{"formula": "ordered Rb₀.₅K₀.₅PF₄", "sg": "C2, No. 5", "xc": "DFT-r2SCAN", "average electron effective mass [m_e]": 1.61}